Q: What does r²SCAN+rVV10 give for TaON(111̄) with a hexagonal CdS(101̄0) overlayer?
A: The work of separation per unit area is 0.820 J m-2, the minimum interfacial distance is 2.32 angstrom and the interface dipole potential is 0.251 eV.

Q: What does r²SCAN+rVV10 give for Pmmn Ag3Sn(001) on P63/mmc La(0001)?
A: The work of separation per unit area is 2.10 J m-2, the minimum interfacial distance is 2.99 angstrom and the contact potential difference Φ(Ag₃Sn) − Φ(La) is 1.08 eV.